Computed values

r2SCAN gives AlInMnNi in No. 123 (biaxially strained by +1% in the (001) plane) a total magnetic moment per atom of 0.80 Bohr magnetons per atom.